First-principles data

Compound, Case, Theory, Remark, "Log10 of the rate constant of crossing the barrier in s⁻¹ (from the adsorbed state, 25 °C)", "Log10 of the rate constant of crossing the barrier in s⁻¹ (from the adsorbed state, 250 °C)", "Log10 of the rate constant of crossing the barrier in s⁻¹ (from the adsorbed state, 600 °C)"
α-cristobalite SiO₂(101) at a single-silanol coverage of 4.9 groups/nm², "etch step (*O)3SiBr + HF(g) → (*O)3SiF + HBr(g) (HF replacing Br), 1.63 nm² cell", transition-state theory on HSE06-D3(BJ)//r2SCAN+rVV10 with a ωB97M-V cluster correction, r2SCAN+rVV10 missed its lab check on barriers, -16.1, -3.9, 2.6